Computed values

Within DFT (r2SCAN), Cl4 Lu1 Na1 (Pbcn) is found to have a magnetization M of 0.0 μB per atom. Within DFT (r2SCAN), Br5 Ga1 Sn2 (Cmcm) is found to have an atomic volume of 38 Å³/atom. Within r²SCAN+rVV10, Ga1 Ge4 K1 Se10 (I$\bar{4}$) is found to have a theoretical energy band gap of 2.0 eV. Within DFT (r2SCAN), Al2 Pd5 Y1 (I4/mmm) is found to have a theoretical energy band gap of 0.0 eV. Au2 Cu6 Pd4 Y1 (Immm) was studied in DFT (r2SCAN), where its ρ equals 11.25 g/cm³ and its energy above the lowest-energy combination of other phases equals 17 meV/atom. Within r²SCAN+rVV10, lithium calcium silicate (I$\bar{4}$2m) is found to have a formation energy from the elements of -3.0 eV atom⁻¹. antifluorite beryllium carbide was studied in derived from a search for surface states (r²SCAN), where its surface-to-bulk band gap ratio (semilocal DFT) equals 100 %. B2 Fe1 Mn2 (P4/mbm) was studied in DFT (r2SCAN), where its formation energy from the elements equals -0.3 eV atom⁻¹. A $\mathrm{Cl_{i}}$ center in Al2 Be1 N4 Si1 (I$\bar{4}$) was studied in the study of a defect (r²SCAN, against HSE06's band edges, with one trapped carrier's self-interaction removed), where its energy of formation of the defect with the Fermi energy at the gap centre, in the growth limit that favours it equals 8.49 eV and its chlorine interstitial defect formation energy relative to the pure element, with the Fermi level at midgap equals 6.86 eV. holmium titanate (Fd$\bar{3}$m) was studied in hybrid DFT (HSE06) (remark: 4f levels left out), where its theoretical smallest direct band-gap energy E$_g$,dir equals 4.55 eV. the Cu1 Na1 Se1 Sn1 Te1(101) surface (Pnma) was studied in DFT (r2SCAN), where its VBM depth below vacuum equals 3.6 eV. O4 Y3 (R$\bar{3}$m) was studied in DFT (r2SCAN), where its elastic shear modulus equals 63 GPa and its Young modulus equals 165 GPa. Pr4NiSb4 (P-43m) was studied in DFT (r2SCAN), where its ρ equals 6.77 g/cm³, its energy above the lowest-energy combination of other phases equals 27 meV/atom and its electronic DOS g(E$_F$) equals 0.17 per eV per atom. Tl6Cd2Br3Cl7 (Cm) was studied in r²SCAN+rVV10, where its ρ equals 6.08 g/cm³, its energy above the lowest-energy combination of other phases equals 40 meV/atom and its E$_{coh}$ equals 2.87 eV atom⁻¹. Within r²SCAN+U, La2WO6 (P-3) is found to have a ρ of 7.53 g/cm³. Ba1 F1 Mg1 Sb1 (P4/nmm) was studied in a search for surface states (r²SCAN+rVV10), where its theoretical total in-gap energy width of surface states equals 0.26 eV, its theoretical extent of occupied surface states into the band gap equals 0.26 eV and its theoretical energy depth to which empty surface states extend into the bandgap equals 0.00 eV.